Compound & System & Functional & Remark & log10 of the attempt frequency for reaction from the adsorbed state in s⁻¹ at 250 °C & log10[k(250 °C)/s⁻¹] for the adsorbed precursor state reacting \\
\hline
bare (0001) face of ruthenium & reaction [C5H6O2]H* + Ru(EtCp)(dmpd) → [C5H6O2]Ru(EtCp)* + Hdmpd (Ru(EtCp)(dmpd) = (2,4-dimethylpentadienyl)(ethylcyclopentadienyl)ruthenium) at a full inhibitor layer of acetylacetone (enol) (bound by Hacac → C5H7O2* + ½ H2; 2.5 per nm²), less one molecule per cell,, 1.57 nm² cell, gas at 10 Pa & transition-state theory on r2SCAN+rVV10 & not checked against measurements; with estimated vibrations & 14.0 & -7.9 \\
amorphous SiO$_2$ surface with an OH density of 4.1 nm⁻² & reaction O-[C3H9Si]* + InMe3 → O-InMe2* + [C3H9Si]Me (InMe3 = trimethylindium) at a full inhibitor layer of (dimethylamino)trimethylsilane (bound by SiMe3(NMe2) + H* → SiC3H9* + C2H7N; 2.8 per nm²), 1.45 nm² cell, gas at 10 Pa & transition-state theory on r2SCAN+rVV10 & not checked against measurements; one patch of a glass that a learned potential made; the slab has a lower form; with estimated vibrations & 9.5 & -11.0 \\
bare (110) face of tungsten & reaction HfCp2Me2 → Hf(C5H5)2Me* + Me* (HfCp2Me2 = bis(cyclopentadienyl)dimethylhafnium) at a full inhibitor layer of acetylacetone (enol) (bound by Hacac → C5H7O2* + ½ H2; 2.7 per nm²), 1.48 nm² cell, gas at 10 Pa & transition-state theory on r2SCAN+rVV10 & not checked against measurements; from a constrained structure, not a true saddle; the inhibitors move aside, over an unknown barrier; with estimated vibrations & 10.0 & -14.0 \\